cleavage of the Si–Si bond in the Si cluster model SiHF2-SiH3 by aqueous F⁻, 3 additional explicit water molecules, 1 M etchant, associative pathway, not the lowest path found by r²SCAN-D4/SMD//B3LYP-D4 (remark: this method missed its lab check) → free energy of activation ΔG_act (25 °C, max. rise from reactants or any prior minimum) 69.1 kJ/mol
amorphous phase of InGaZnO4 (3 K/ps quench), O atom (bonded to 1 In, 1 Ga and 2 Zn; 3.55 Å from the defect) at interstitial H (charge +1; as a hydroxyl; nearest metals Zn at 2.6 Å, Ga at 2.6 Å, Zn at 2.7 Å, In at 2.8 Å and In at 3.2 Å) by LAK on r²SCAN geometries (remark: such values missed their lab check; a learned potential made the glass; includes a lasting rearrangement of the glass) → C_Q (e²qQ/h) of ¹⁷O 3.20 MHz
dissociation of adsorbed BNB into adsorbed BN and B on Mo(321) by RPBE//rev-vdW-DF2 (remark: a lower path, on which other bonds change too, may exist) → ETS − EIS, with the adsorbed reactant as initial state 0.51 eV
methylated a-SiO2 representing SiOCH, with surface densities of 2.8 nm⁻² for Si-CH3 and 1.4 nm⁻² for OH, reaction O-H* + Ru(EtCp)2 → O-Ru(EtCp)* + EtCpH (Ru(EtCp)2 = bis(ethylcyclopentadienyl)ruthenium) at a full inhibitor layer of bis(dimethylamino)dimethylsilane (bound by SiMe2(NMe2)2 + H* → SiC4H12N* + C2H7N; 0.7 per nm²), 1.45 nm² slab cell, gas phase at 10 Pa by transition-state theory on r²SCAN+rVV10 (remark: not checked against measurements; an unconfirmed saddle; one patch of a glass that a learned potential made; the slab may have a lower form; with estimated vibrations) → log10 of the net rate per site in s⁻¹ at 150 °C, ignoring competing reactions -23.9, log10 of the net rate per site in s⁻¹ at 250 °C, ignoring competing reactions -18.6, log10 of the net rate per site in s⁻¹ at 350 °C, ignoring competing reactions -15.0
cubic cerium dioxide, Y incorporated on the Ce sublattice by DFT (r2SCAN) → Bader charge on Y for defect charge state q = +2 2.25 e, Bader charge on Y for defect charge state q = +1 2.26 e, Bader charge on Y for defect charge state q = -1 2.27 e
*CH3N(C)CH2CNCH2 + *O → *CH3N(C)CH2CNCH + *OH on Ni(111) by r²SCAN+rVV10//rev-vdW-DF2 (remark: not checked against measurements) → energy of reaction with all species adsorbed separately -0.12 eV
Al at the Cu(111)/bcc Ta(110) coincidence interface, one solute atom per 0.78 nm², with Ta strained 3.1% and -2.7% to fit a 14:10 surface-cell match at 10.2° rotation by RPBE (remark: the same calculation in r2SCAN missed its lab check; an idealized interface, with no sites tried inside the Ta; the conductor would break within itself first) → Rice-Wang change in work of separation per solute atom, solute on the Ta fracture surface (negative if embrittling) 0.76 eV
the aqueous cleavage of the Ge-H bond of Ge(GeH3)3-H (a cluster model of germanium) by F⁻, 3 further explicit waters, etchant at 1 mol/L, direct path with no adduct by LC-ωPBE-D3(BJ)/SMD//B3LYP-D4 (remark: this method missed its lab check) → Gibbs free energy of the reactant complex relative to the separated reactants at 25 °C 33.5 kJ/mol, Gibbs free energy of activation for Ge–F bond formation, Ge–H bond cleavage and H transfer at 25 °C relative to the separated reactants 183.6 kJ/mol, G(product complex) − G(separated reactants) at 25 °C 78.5 kJ/mol
Cu2O(100) with bridging OH at an areal density of 5.6/nm², standing in for copper's native oxide, reaction RuCpEt(CO)2 → Ru(C5H5)Et(CO)* + CO (RuCpEt(CO)2 = dicarbonyl(cyclopentadienyl)(ethyl)ruthenium), 1.43 nm² slab cell, gas phase at 10 Pa by transition-state theory on r²SCAN+rVV10 (remark: this method missed its lab check on sticking probabilities; a lower path may exist; with estimated vibrations) → log10 of the net rate per site in s⁻¹ at 150 °C, ignoring competing reactions -13.2, log10 of the net rate per site in s⁻¹ at 250 °C, ignoring competing reactions -11.1, log10 of the net rate per site in s⁻¹ at 350 °C, ignoring competing reactions -9.6, log10 of the net rate per site in s⁻¹ at 450 °C, ignoring competing reactions -8.5
gas-phase reaction TeH(OH) → Te + H2O by transition-state theory on ωB97M-V//PBE0-D3(BJ) (remark: not checked against measurements; the products need a change of spin) → log10 of the first-order rate coefficient at the high-pressure limit, in s⁻¹, at 200 °C -6.3, log10 of the first-order rate coefficient at the high-pressure limit, in s⁻¹, at 300 °C -2.9, log10 of the first-order rate coefficient at the high-pressure limit, in s⁻¹, at 400 °C -0.5
hydroxylated monoclinic ZrO2(001), with 7.5 bridging OH per nm², etch step *Zr + *OH + HCl(g) → *Zr-Cl + H2O(g) (HCl turning OH into H2O), 1.07 nm² cell by r²SCAN+rVV10 → ΔZPE for reactant adsorption 0.05 eV, vibrational zero-point energy of the separated products relative to that of the separated reactants 0.05 eV
fcc copper, complex of a single vacancy and Mg at a substitutional site, in the most stable geometry along its diffusion pathway by DFT (r2SCAN) (remark: the same calculation in PBEsol missed its lab check) → defect relaxation volume 1.6 Å³
gaseous WCl3Br2, name: dibromotrichlorotungsten by binary-encounter-Bethe (BEB) theory on Hartree-Fock orbitals with an ωB97M-V threshold (remark: not checked against measurements; its ionization threshold is unsure; Hartree-Fock's electronic state may differ from DFT's) → total electron ionization cross section at 70 eV 20.2 Å², total electron ionization cross section at 100 eV 19.3 Å², total electron ionization cross section at 200 eV 15.0 Å², total electron ionization cross section at 500 eV 8.61 Å², total electron ionization cross section at 1000 eV 5.17 Å²
freestanding Hf0.5Zr0.5O2 membrane with (110) faces and 8 cation layers, derived from the polar oIII polymorph (Pca2_1), c-axis polarization, alternating hafnium and zirconium planes, H2O uptake of 5 per 37 Å² per side by one-shot HSE06 on r²SCAN+rVV10 orbitals and geometries (remark: not checked against measurements; some molecules are loosely bound and turn easily; sensitive to the arrangement of H; the k-mesh can miss a band edge) → ionisation energy (mean of both faces) 6.56 eV, χ (mean of both faces) 0.60 eV, calculated energy gap (counting any surface states) 5.96 eV
In2O3 (amorphous), O atom (bonded to 4 In; 2.96 Å from the defect) at interstitial H (charge -1; as H on metal; nearest metals In at 1.8 Å, In at 1.9 Å, In at 3.2 Å, In at 3.3 Å and In at 3.4 Å) by DFT (r2SCAN) (remark: not checked against measurements; a learned potential made the glass; usually not the lowest form at this charge; includes a lasting rearrangement of the glass; without the cell's charged background, about 0.2 eV higher per unit of positive charge; with the core hole its sign may differ) → O 1s XPS binding energy shift (initial-state approximation) referenced to the mean of all O sites in the defect-free film 0.37 eV, O 1s BE shift (initial state only, same atom, defective minus pristine) 0.16 eV
TiCl4* + AlI2* -> AlClI2* + TiCl3* on γ-TiAl(110) with Al termination by harmonic transition-state theory on optB88-vdW//rev-vdW-DF2 (remark: the same calculation in rev-vdW-DF2 missed its lab check on barriers; further bonds break past the saddle) → log10(kf/s⁻¹) at 200 °C, per site at unit coverages 8.4, log10(kf/s⁻¹) at 300 °C, per site at unit coverages 9.2, log10(kf/s⁻¹) at 400 °C, per site at unit coverages 9.8, log10 of the reverse rate constant in s⁻¹ at 300 °C, per site at unit coverages 11.8